Ni6PtSb (Fm-3m) was studied in PBEsol, where its total magnetic moment per atom equals 0.00 μB per atom.